{"compound": "NbP", "space_group": "I41md", "method": "DFT-r2SCAN", "density [g/cm^3]": 6.44, "decomposition energy ΔE_d (compound minus competing phases) [meV/atom]": -166, "cohesion energy [eV per atom]": 6.02, "electronic density of states at the Fermi level N(E_F) [per eV per atom]": 0.05, "measured": "density 6.54 g/cm³ (β, X-ray)"}